Computed values

substrate-free Hf<sub>0.5</sub>Zr<sub>0.5</sub>O<sub>2</sub> film with a thickness of 8 cation layers, cut parallel to the (001) plane of the polar Pca21 crystal, c-axis bulk polarization, alternating hafnium and zirconium planes, uncovered surfaces, face polarity assigned as cut | r2SCAN+rVV10 (remark: not checked against measurements; the film left that phase as it relaxed, and what it became depends on the search) | excess stress per face along the cell's 5.04 Å edge (positive if tensile) -0.01 N/m | excess stress per face perpendicular to the cell's 5.04 Å edge (positive if tensile) 4.62 N/m | magnitude of the shear excess stress per face along the cell's 5.04 Å edge 5.10 N/m